Compound & System & Theory & Remark & ΔE_B(O 1s, initial state) with respect to the pristine-film O average [eV] & Initial-state O 1s core-level binding energy shift relative to the same atom in the defect-free structure [eV] \\
\hline
InGaZnO4 (amorphous, quench rate = 270 K/ps) & O atom (bonded to 3 In and 1 Ga; 3.56 Å from the defect) at an O vacancy (charge +2; the missing O was bonded to 1 In, 1 Ga and 2 Zn; nearest metals In at 2.4 Å, Zn at 2.4 Å, Ga at 2.6 Å, Zn at 3.0 Å and Zn at 3.2 Å) & r2SCAN & not checked against measurements; a learned potential made the glass; without the cell's charged background, about 0.2 eV higher per unit of positive charge; with the core hole its sign may differ & 0.20 & 0.06 \\